DFT results

r2SCAN gives ZnSb2O4 (P42/mbc) a {001} Wulff area fraction of 0.0 %. r²SCAN+U+rVV10 gives CaNi₃O₇ (#148) (face: (0 0 1)) a {001} Wulff area fraction of 43 %. r²SCAN+rVV10 gives La2SbTe (P4/mmm) (face: (0 0 1)) a {001} Wulff area fraction of 33 %. r2SCAN gives Y4SiTe4 (I4/m) (face: (0 0 1)) a {001} Wulff area fraction of 19 %. r²SCAN+rVV10 gives BaIn₂Al₂ (#139) (face: (0 0 1)) a {001} Wulff area fraction of 0.0 %. r²SCAN+rVV10 gives CsGaO₂ (#122) (face: (0 0 1)) a {001} Wulff area fraction of 6 %. r²SCAN+rVV10 predicts that Ba₂Nd₂Cd₂H (#115) has a {001} Wulff area fraction of 44 %. r²SCAN+rVV10 gives chalcopyrite copper gallium telluride (face: (0 0 1)) a {001} Wulff area fraction of 0.0 %. r2SCAN predicts that Ti4MoB2HTe (I4/mcm) (face: (0 0 1)) has a {001} Wulff area fraction of 41 %. r2SCAN predicts that Mn5GeB2 (I4/mcm) has a {001} Wulff area fraction of 16 %. r²SCAN+rVV10 gives Na₂ScHf₂As₃S₂ (#139) (face: (0 0 1)) a {001} Wulff area fraction of 49 %. r2SCAN gives TlSr₄O₅ (#87) a {001} Wulff area fraction of 37 %. PBEsol gives Rh₂TlAs₂ (#139) (face: (0 0 1)) a {001} Wulff area fraction of 72 %. r2SCAN gives rutile osmium dioxide (face: (0 0 1)) a {001} Wulff area fraction of 0.0 %. r2SCAN gives Na₂Ti₂As₂O (#139) (face: (0 0 1)) a {001} Wulff area fraction of 60 %. r2SCAN predicts that Ruddlesden-Popper distrontium iridium tetroxide has a {001} Wulff area fraction of 42 %.